Simulation summary

We ran r²SCAN on the LiPd₃H₄(221) surface in Pm-3m, #221 and found that its surface formation energy is 0.87 J m⁻².
We ran r2SCAN+U on TlPbCo2GeO4(PO4) in P21 and found that its modulus of rigidity is 21 GPa and its Young's modulus (Y) is 53 GPa.